Calculated properties

| Crystal | Space group | Case | Theory | Remark | Result | experimental value |
|---|---|---|---|---|---|---|
| Ca2AuAg | Fm-3m | palladium dopant on a gold site, substituted fraction x = 1/8 | r2SCAN | - | cell length a 7.266 angstrom; mean distance between the dopant and its 8 nearest neighbours 3.125 angstrom; volume change per atom -0.313 % | - |
| Co2AgCu | P3m1 | lithium dopant on a copper site (next to 3 Ag and 9 Cu), Li doping level: 16.7% | PBEsol | - | electronic density of states near the Fermi level (within about 0.4 eV) 0.779 states/eV per atom; spin polarization ratio near the Fermi energy -53.73 %; total spin magnetic moment of the cell 19.32 μ_B; maximum local spin moment 1.715 μ_B | - |
| rhombohedral Ni3C | - | - | r2SCAN | - | cell length a 4.551 angstrom; lattice parameter c 12.82 angstrom | a = 4.553, c = 12.92 Å (rhombohedral, hexagonal axes) |
| (100)-oriented BaSrCdAs2 surface | Cmc21 | slab thickness = 4.5 Å | r2SCAN | - | E_vac − E_CBM 1.46 eV | - |
| (100)-oriented CsCaMnCl6 surface | C2 | slab thickness = 3.5 Å | PET-OMat-S (machine-learned potential) | - | specific surface energy 0.12 J/m2 | - |
| La3YRu4Pb4Si4 | Cm | - | PET-OMat-S (machine-learned potential) | - | E_f -0.62 eV/atom | - |
| TiV2Ru | F-43m | - | mTASK | - | electronic density of states near the Fermi level (within about 0.2 eV) 1.066 states/eV per atom; ⟨v_F⟩ 4.075 10⁵ m/s | - |
| Pd5Au2Te | I4/mmm | - | PET-OMAD-S (machine-learned potential) | - | volume per atom 16.0 Å^3/atom | - |
| Mo2Ir3Co3 | P-6m2 | Ru substituting for Co, 1 in 9 | PBEsol | - | electronic density of states near the Fermi level (within about 0.4 eV) 0.789 states/eV per atom; spin polarization ratio near the Fermi energy 2.55 %; total spin magnetic moment of the cell 2.969 μ_B; maximum local spin moment 0.586 μ_B | - |
| Te4Bi3AsCl4 | Cm | - | HSE06+D3 | - | average bond length from As to its 6 closest atoms 2.892 angstrom; average bond length from Bi to its 6 closest atoms 2.964 angstrom | - |
| Rb3MgH5 | I4/mcm | gallium dopant on a magnesium site, substituted fraction x = 1/4 | r2SCAN | - | cell length a 7.932 angstrom; lattice parameter c 12.22 angstrom; mean distance between the dopant and its 4 nearest neighbours 1.602 angstrom; volume change per atom 0.538 % | - |
| (100)-oriented YPd2Si2 surface | I4/mmm | slab thickness = 10.2 Å | PBEsol | - | specific surface energy 1.76 J/m2 | - |
| YScPd2 | P4/mmm | (110) surface, 9.5 Å film | LDA | - | vacuum work function 3.50 eV | - |
| β-MgMoO4 | - | phosphorus dopant on a magnesium site (site 1 of 2), P doping level: 25% | PBEsol | - | total spin magnetic moment of the cell 1 μ_B | - |
| Sr2RuZnO6 | C2/m | potassium dopant on a strontium site, substituted fraction x = 1/8 | BEEF-vdW | - | electronic density of states near the Fermi level (within about 0.4 eV) 0.381 states/eV per atom; spin polarization ratio near the Fermi energy 74.01 %; total spin magnetic moment of the cell 7 μ_B; maximum local spin moment 1.135 μ_B | - |
| (110)-oriented AcSCl surface | F-43m | slab thickness = 12.3 Å | r2SCAN | - | ionisation energy 5.13 eV | - |
| GeSi11 | C222 | neutral silicon vacancy (site 3 of 5), periodic cell with 24 atoms | r2SCAN | - | calculated occupied-unoccupied gap 0.000 eV | - |
| (110)-oriented HfNbMnCo surface | F-43m | slab thickness = 8.7 Å | HSE06 | - | vacuum work function 4.28 eV | - |
| (110)-oriented Ti3Nb2C2N3 surface | I4/mmm | slab thickness = 8.6 Å | PBEsol | - | vacuum work function 3.23 eV | - |
| Sr4Ca3Zn2 | C2/m | (010) surface, 8.5 Å film | HSEsol | - | vacuum work function 2.70 eV | - |
| ScTi2InC | P4/mmm | neutral carbon self-interstitial, periodic cell with 30 atoms | r2SCAN | - | maximum host-atom displacement Δr_max 0.178 angstrom | - |
| Sc2ZrS3 | P63/mmc | titanium dopant on a zirconium site, substituted fraction x = 1/6 | HSE06 | doubtful: the cells may differ in a second way, such as a distortion that only some of them made, so their differences needn't come from the stated change | electronic density of states near the Fermi level (within about 0.4 eV) 0.293 states/eV per atom | - |
| Lu2MnSe4 | I41/amd | - | HSE06 | - | calculated maximum bandgap in the neighbourhood of the Fermi energy 1.753 eV; calculated occupied-unoccupied gap 1.753 eV; maximum local spin moment 4.588 μ_B | - |
| (001)-oriented Mo2RuTe4 surface | P-1 | slab thickness = 14.1 Å | LDA | - | ionisation energy 5.00 eV | - |
| hexagonal MoP | - | - | BLYP | - | electronic density of states near the Fermi level (within about 0.4 eV) 0.405 states/eV per atom | - |
| Pb3Sn3S4Se2 | P-1 | gold dopant on a tin site (next to 3 S and 3 Se), substituted fraction x = 1/9 | r2SCAN | doubtful: the cells may differ in a second way, such as a distortion that only some of them made, so their differences needn't come from the stated change | calculated maximum bandgap in the neighbourhood of the Fermi energy 0.480 eV | - |
| Zr2MoN3 | C2/m | (100) surface, 11.4 Å film | r2SCAN | - | calculated bandgap energy 0.00 eV | - |
| In4P3Sb | P1 | neutral indium vacancy (site 1 of 4), 32-atom supercell, elemental reference states | PBEsol+D3(BJ) | doubtful: it includes the strain energy of another functional's geometry | formation enthalpy 2.43 eV | - |
| MnAlF5 | Cmcm | - | r2SCANh | - | calculated maximum bandgap in the neighbourhood of the Fermi energy 5.118 eV; calculated occupied-unoccupied gap 5.118 eV; maximum local spin moment 4.393 μ_B | MnAlF5 (phase not stated): ordered moment 4.05 μB (for Mn, 1.2 K) |
| SnBiSe3 | R-3 | - | HSE06+D3(BJ) | - | strong-absorption onset (α = 10 μm⁻¹) 1.782 eV; reflectivity at 589 nm 35.50 %; real part of the complex refractive index at 589 nm 3.801; k at 589 nm 0.722; real part of the complex refractive index at 193 nm 1.262; k at 193 nm 1.841 | - |
| (110)-oriented Fe5Sb4 surface | I4/m | slab thickness = 6.5 Å | PBEsol | - | specific surface energy 0.61 J/m2 | - |
| LaPt4Ge12 | Im-3 | neutral Pt interstitial, 34-atom cell, from the pure elements | PBEsol | - | formation enthalpy 0.13 eV | - |